With DD-RSH-CAM, we obtain for P-site O in pyrite-type PtP₂ an E(+/0) - E_VBM of 0.57 eV, a donor ionization energy (+/0) of 0.82 eV, an acceptor ionization energy (0/-) of 0.81 eV and an E_CBM - E(0/-) of 0.57 eV.
With DD-RSH-CAM, we obtain for Sb on Ga's site in Ga2SbP in I-42d (remark: further charges may be stable) an E(2+/+) - E_VBM of 0.58 eV, an E_CBM - E(2+/+) of 1.05 eV, an E(+/0) - E_VBM of 0.82 eV, a donor ionization energy (+/0) of 0.82 eV, an E(0/2-) - E_VBM of 1.61 eV and an E_CBM - E(0/2-) of 0.03 eV.